Calculated properties

With r2SCAN+rVV10 shifted to the HSE06 gap, we obtain for monoclinic C12H14Cl2O4 (space group C2/c, No. 15) a zero-frequency electronic refractive index of 1.74, a high-frequency dielectric constant ε_∞ of 3.04, a refractive index at 589 nm of 1.83, an optical birefringence (λ → ∞) of 0.450, an optical anisotropy Δn (589 nm) of 0.604 and a direct absorption onset at α = 1 μm⁻¹ of 2.96 eV.
Calculations on CsAuI2Cl (space group I4/mmm) with r2SCAN+rVV10 shifted to the HSE06 gap yield a zero-frequency electronic refractive index of 3.33, a high-frequency dielectric constant ε_∞ of 11.1, an optical birefringence (λ → ∞) of 1.794, an optical anisotropy Δn (589 nm) of 1.260, a direct absorption onset at α = 1 μm⁻¹ of 0.85 eV and a calculated offset of the absorption onset above the band gap of 0.03 eV.
Calculations on Tl5Se2Br (space group I4/mcm) with r2SCAN+rVV10 shifted to the HSE06 gap yield a zero-frequency electronic refractive index of 3.40, a high-frequency dielectric constant ε_∞ of 11.6, a refractive index at 589 nm of 4.15, an optical birefringence (λ → ∞) of 0.005, an optical anisotropy Δn (589 nm) of 0.256 and a direct absorption onset at α = 1 μm⁻¹ of 1.08 eV.
Calculations on Ca3Ti2O7 (space group Cmcm) with r2SCAN shifted to the HSE06 gap yield a zero-frequency electronic refractive index of 2.12, a high-frequency dielectric constant ε_∞ of 4.49, a refractive index at 589 nm of 2.19, an optical birefringence (λ → ∞) of 0.047, an optical anisotropy Δn (589 nm) of 0.050 and an Abbe coefficient of 22. Experimentally, Ca3Ti2O7 (Cmc21) has a refractive index of 2.22 (at 589 nm, in the basal plane).
Calculations on orthorhombic BeI4Zn (space group I222, No. 23) with r2SCAN+rVV10 shifted to the HSE06 gap yield a zero-frequency electronic refractive index of 2.01, a high-frequency dielectric constant ε_∞ of 4.03, a refractive index at 589 nm of 2.07, an optical birefringence (λ → ∞) of 0.085, an optical anisotropy Δn (589 nm) of 0.094 and an Abbe coefficient of 24.
Calculations on Ruddlesden-Popper Sr2ZrO4 (space group I4/mmm) with r2SCAN shifted to the HSE06 gap yield a zero-frequency electronic refractive index of 1.91, a high-frequency dielectric constant ε_∞ of 3.64, a refractive index at 589 nm of 1.94, an optical birefringence (λ → ∞) of 0.041, an optical anisotropy Δn (589 nm) of 0.043 and an Abbe coefficient of 38.
Calculations on C2H4N8O6 (space group P-1) with r2SCAN+rVV10 shifted to the HSE06 gap yield a zero-frequency electronic refractive index of 1.73, a high-frequency dielectric constant ε_∞ of 2.99, a refractive index at 589 nm of 1.77, an optical birefringence (λ → ∞) of 0.169, an optical anisotropy Δn (589 nm) of 0.184 and an Abbe coefficient of 27.
Calculations on monoclinic AtCdTe (space group C2/m, No. 12) with r2SCAN shifted to the HSE06 gap with spin–orbit coupling yield a zero-frequency electronic refractive index of 2.79, a high-frequency dielectric constant ε_∞ of 7.76, a refractive index at 589 nm of 3.49, an optical birefringence (λ → ∞) of 0.796, an optical anisotropy Δn (589 nm) of 1.897 and a direct absorption onset at α = 1 μm⁻¹ of 1.55 eV.
Calculations on trigonal AcNpO6Sc (space group P-31c, No. 163) with r2SCAN shifted to the HSE06 gap yield a zero-frequency electronic refractive index of 2.00, a high-frequency dielectric constant ε_∞ of 3.99, a refractive index at 589 nm of 2.04, an optical birefringence (λ → ∞) of 0.107, an optical anisotropy Δn (589 nm) of 0.118 and an Abbe coefficient of 30.
With r2SCAN shifted to the HSE06 gap, we obtain for CaH4P2O8 (space group P-1) a zero-frequency electronic refractive index of 1.55, a high-frequency dielectric constant ε_∞ of 2.40, a refractive index at 589 nm of 1.56, an optical birefringence (λ → ∞) of 0.035, an optical anisotropy Δn (589 nm) of 0.035 and an Abbe coefficient of 81. As measured, it has a refractive index of 1.601 (triclinic, at 589 nm, greatest principal value).
With r2SCAN+rVV10 shifted to the HSE06 gap, we obtain for monoclinic Au2Bi2K3Rb (space group Pm, No. 6) a zero-frequency electronic refractive index of 2.92, a high-frequency dielectric constant ε_∞ of 8.54, a refractive index at 589 nm of 4.51, an optical birefringence (λ → ∞) of 0.773, an optical anisotropy Δn (589 nm) of 2.193 and a direct absorption onset at α = 1 μm⁻¹ of 1.79 eV.
Calculations on K2LaPuSe4 (space group P2/m) with r2SCAN+rVV10 shifted to the HSE06 gap yield a zero-frequency electronic refractive index of 2.22, a high-frequency dielectric constant ε_∞ of 4.91, a refractive index at 589 nm of 2.37, an optical birefringence (λ → ∞) of 0.190, an optical anisotropy Δn (589 nm) of 0.321 and a direct absorption onset at α = 1 μm⁻¹ of 2.41 eV.
Calculations on orthorhombic BiCu5S4 (space group Pmmn, No. 59) with r2SCAN shifted to the HSE06 gap with spin–orbit coupling yield a zero-frequency electronic refractive index of 4.47, a high-frequency dielectric constant ε_∞ of 19.9, a refractive index at 589 nm of 3.15, an optical birefringence (λ → ∞) of 0.577, an optical anisotropy Δn (589 nm) of 0.641 and a direct absorption onset at α = 1 μm⁻¹ of 0.66 eV.
With r2SCAN shifted to the HSE06 gap, we obtain for cubic NaO6PuRa2 (space group Fm-3m, No. 225) a zero-frequency electronic refractive index of 2.06, a high-frequency dielectric constant ε_∞ of 4.26, a refractive index at 589 nm of 2.14, an Abbe coefficient of 18, a direct absorption onset at α = 1 μm⁻¹ of 3.49 eV and a calculated offset of the absorption onset above the band gap of 0.05 eV.
With r2SCAN shifted to the HSE06 gap, we obtain for Na3Sc3RuO8 (space group R-3m) a zero-frequency electronic refractive index of 1.95, a high-frequency dielectric constant ε_∞ of 3.81, a refractive index at 589 nm of 2.06, an optical birefringence (λ → ∞) of 0.198, an optical anisotropy Δn (589 nm) of 0.313 and a direct absorption onset at α = 1 μm⁻¹ of 2.20 eV.
Calculations on orthorhombic BiCl2SeTl (space group Cmcm, No. 63) with r2SCAN+rVV10 shifted to the HSE06 gap yield a zero-frequency electronic refractive index of 3.45, a high-frequency dielectric constant ε_∞ of 11.9, a refractive index at 589 nm of 2.62, an optical birefringence (λ → ∞) of 1.454, an optical anisotropy Δn (589 nm) of 0.423 and a direct absorption onset at α = 1 μm⁻¹ of 1.09 eV.
Calculations on monoclinic Br6I2K3U (space group C2/m, No. 12) with r2SCAN+U shifted to the HSE06 gap yield a zero-frequency electronic refractive index of 1.97, a high-frequency dielectric constant ε_∞ of 3.89, a refractive index at 589 nm of 1.32, an optical birefringence (λ → ∞) of 0.257, an optical anisotropy Δn (589 nm) of 0.707 and a direct absorption onset at α = 1 μm⁻¹ of 1.55 eV.
Calculations on RbPH2Cl8 (space group P-1) with r2SCAN+rVV10 shifted to the HSE06 gap yield a zero-frequency electronic refractive index of 1.75, a high-frequency dielectric constant ε_∞ of 3.07, a refractive index at 589 nm of 1.78, an optical birefringence (λ → ∞) of 0.060, an optical anisotropy Δn (589 nm) of 0.062 and an Abbe coefficient of 32.
Calculations on BaSr3Sn4O12 (space group Pm) with r2SCAN shifted to the HSE06 gap yield a zero-frequency electronic refractive index of 1.95, a high-frequency dielectric constant ε_∞ of 3.79, a refractive index at 589 nm of 1.99, an optical birefringence (λ → ∞) of 0.011, an optical anisotropy Δn (589 nm) of 0.011 and an Abbe coefficient of 30.
Calculations on triclinic sodium bichromate (Na2Cr2O7) (space group P-1, No. 2) with r2SCAN shifted to the HSE06 gap yield a zero-frequency electronic refractive index of 1.95, a high-frequency dielectric constant ε_∞ of 3.82, a refractive index at 589 nm of 2.03, an optical birefringence (λ → ∞) of 0.120, an optical anisotropy Δn (589 nm) of 0.126 and an Abbe coefficient of 17.
Calculations on monoclinic CoNbO5Sr (space group C2/c, No. 15) with r2SCAN+U shifted to the HSE06 gap yield a zero-frequency electronic refractive index of 2.14, a high-frequency dielectric constant ε_∞ of 4.59, a refractive index at 589 nm of 2.25, an optical birefringence (λ → ∞) of 0.077, an optical anisotropy Δn (589 nm) of 0.104 and an Abbe coefficient of 13.
Calculations on triclinic C9H7BN10 (space group P-1, No. 2) with r2SCAN+rVV10 shifted to the HSE06 gap yield a zero-frequency electronic refractive index of 1.89, a high-frequency dielectric constant ε_∞ of 3.56, a refractive index at 589 nm of 1.96, an optical birefringence (λ → ∞) of 0.146, an optical anisotropy Δn (589 nm) of 0.190 and an Abbe coefficient of 16.
Calculations on InIrSe3 (space group R-3) with r2SCAN shifted to the HSE06 gap yield a zero-frequency electronic refractive index of 3.70, a high-frequency dielectric constant ε_∞ of 13.7, a refractive index at 589 nm of 4.72, an optical birefringence (λ → ∞) of 0.022, an optical anisotropy Δn (589 nm) of 0.004 and a direct absorption onset at α = 1 μm⁻¹ of 1.32 eV.
With r2SCAN+rVV10 shifted to the HSE06 gap, we obtain for rhombohedral Ag3Se8Y3Zr (space group R-3m, No. 166) a zero-frequency electronic refractive index of 2.76, a high-frequency dielectric constant ε_∞ of 7.61, a refractive index at 589 nm of 3.16, an optical birefringence (λ → ∞) of 0.124, an optical anisotropy Δn (589 nm) of 0.238 and a direct absorption onset at α = 1 μm⁻¹ of 2.23 eV.